First-principles data

compound; system; method; remark; result
Se atom replacing the N of an N dangling bond backed by two Si, near the Si3N4 interface on polar GaN faces; a-Si3N4/GaN(000-1) N-face, interface 2, 2.5 Å into the a-Si3N4; HISS; "one site in one model; the same calculation in HSE06 missed its lab check"; "trap energy E_T − E_V for the +2/+1 transition, with respect to the GaN valence band 1.74 eV; trap energy E_T − E_V for the +1/0 transition, with respect to the GaN valence band 2.02 eV"
Ga dangling bond with N_3 back-bonding and an added Cl, near the SiO2/GaN interface on the polar faces; d = 0.6 Å into GaN, interface 1: Ga-polar GaN(0001)/SiO2; TASK; "one site in one model; a lower structure may be missing; the passivant doesn't stay bonded at the defect; the defect moves or rebonds away from this site; the same calculation in HSE06 missed its lab check"; trap energy E_T − E_V for the 0/-1 transition, with respect to the GaN valence band 2.91 eV
complex of one oxygen vacancy and 2 hydrogen atoms near the interface of Al2O3 on GaN(0001); a-Al2O3/GaN(0001) Ga-face, interface 1, 1.1 Å into the a-Al2O3; TASK; "one site in one model; a metastable level in HSE06; the passivant doesn't stay bonded at the defect; includes a wider rearrangement of the stack; the same calculation in HSE06 missed its lab check"; trap energy E_T − E_V for the +4/+3 transition, with respect to the GaN valence band 1.34 eV
O interstitial near the Al2SiO5/GaN(0001) interface; 0.0 Å into the amorphous Al2SiO5 from interface 2, the N face, (000-1), of GaN against Al2SiO5, bonded to 1 Al + 3 Ga at charge +2, bonded to 1 Ga + 2 Si at charge -2; HISS; "one site in one model; a metastable level in HSE06; the same calculation in HSE06 missed its lab check"; "trap energy E_T − E_V for the 0/-1 transition, with respect to the GaN valence band 3.33 eV; trap energy E_T − E_V for the -1/-2 transition, with respect to the GaN valence band 2.64 eV"
V_Ga near the interface of pseudomorphic Al0.5Ga0.5N on GaN(0001); GaN (000-1) N-face against Al0.5Ga0.5N, interface 2, 1.0 Å into Al0.5Ga0.5N, site bonded to 4 N; r2SCAN meta-GGA; "one site in one model; one charge is only metastable; the defect moves or rebonds away from this site; the same calculation in HSE06 missed its lab check"; "trap energy E_T − E_V for the +4/+3 transition, with respect to the GaN valence band -0.58 eV; trap energy E_T − E_V for the +3/0 transition, with respect to the GaN valence band -0.12 eV"
O on N's site with added H near the interface of pseudomorphic Al0.25Ga0.75N on GaN(0001); 4.2 Å into the GaN from interface 1, the Ga face, (0001), of GaN against Al0.25Ga0.75N; r2SCAN meta-GGA; "one site in one model; the passivant doesn't stay bonded at the defect; the same calculation in HSE06 missed its lab check"; trap energy E_T − E_V for the +2/0 transition, with respect to the GaN valence band 1.73 eV